| compound | method | remark | calculated optical band gap (Tauc) [eV] | n at 633 nm |
|---|---|---|---|---|
| amorphous Al₁₂.₉Hf₁₁.₉Ta₉.₂O₆₆ | r2SCAN with HSE06's shift | a learned potential made the glass | 5.04 | 1.969 |